Calculated properties

Formula; Space group; Case; Method; Density of states within about 0.4 eV of the Fermi energy [states/eV per atom]
triclinic Nb12Al13Co; P1; middle pair; DFT-PBEsol; 0.575